DFT results

The reaction [C4H12NSi]* + Ru(tmm)(CO)3 → [C4H12NSi]Ru(tmm)(CO)2* + CO (Ru(tmm)(CO)3 = tricarbonyl(trimethylenemethane)ruthenium) at a full inhibitor layer of bis(dimethylamino)dimethylsilane (bound by SiMe2(NMe2)2 + H* → SiC4H12N* + C2H7N; 0.7 per nm²) on methylated amorphous SiO₂ as a model for SiOCH, with 2.8 Si–CH₃ nm⁻² and 1.4 OH nm⁻² (10 Pa gas pressure, 1.45 nm² cell) was studied in transition-state theory on r2SCAN+rVV10 (remark: not checked against measurements; one patch of a glass that a learned potential made; the slab may have a lower form; with estimated vibrations), where its Arrhenius activation energy of desorption of the gaseous product (250 °C) equals 0.15 eV, its log10 of the prefactor of desorption of the gaseous product in s⁻¹ (250 °C) equals 14.0 and its log10 of the rate constant of desorption of the gaseous product in s⁻¹ (250 °C) equals 12.6.